Calculations on a 2D form of SnPtSe$_4$ (space group P2/m) (layer count 1) with r²SCAN+rVV10 yield a formation energy per atom of -0.4 eV per atom. Calculations on Zr$_4$Ni$_7$Ge$_6$ (space group Im-3m) with r²SCAN (remark: doubtful: it includes the strain energy of another functional's geometry) yield a formation energy per atom of -0.6 eV per atom. With PBE+D3(BJ), we obtain for P2SeS2 (space group Cm) a formation energy per atom of -0.1 eV per atom. With r²SCAN, we obtain for ZrMoWN$_3$ (space group Cmc2$_1$) a formation energy per atom of -0.8 eV per atom. With DFT-LDA, we obtain for Sc$_8$Cu$_3$AgAl$_4$ (space group Pm-3m) a formation energy per atom of -0.3 eV per atom. With r²SCAN, we obtain for NaLi5S6 (space group Amm2) (remark: doubtful: it includes the strain energy of another functional's geometry) a formation energy per atom of -1.0 eV per atom. With GGA-PBE, we obtain for ordered Mg$_{0.5}$Zn$_{0.5}$O (space group Cmmm) (remark: doubtful: it includes the strain energy of another functional's geometry) a formation energy per atom of -2.0 eV per atom. Calculations on YCd4SbS3O (space group Pmmm) with GGA-PBE yield a formation energy per atom of -0.7 eV per atom. With MACE-MPA-0 (machine-learned potential), we obtain for Fe$_8$CN (space group Fm-3m) a formation energy per atom of 0.0 eV per atom. With GGA-PBE, we obtain for LaTiO$_3$ (space group I4/mcm) a formation energy per atom of -3.2 eV per atom. With PET-OMat-S (machine-learned potential), we obtain for ScNbPS2 (space group R3m) (remark: doubtful: it includes the strain energy of another functional's geometry) a formation energy per atom of -1.2 eV per atom. With r²SCAN, we obtain for PtTe (space group R-3m) (remark: doubtful: it includes the strain energy of another functional's geometry) a formation energy per atom of -0.4 eV per atom.